{"formula": "boundary diffusion of N in hcp Ru along the (10-11)[1-210] symmetric tilt boundary", "xc": "RPBE", "remark": "the same calculation in r2SCAN missed its lab check", "E_seg relative to the most stable bulk Ru site (negative = bound) [eV]": -0.63}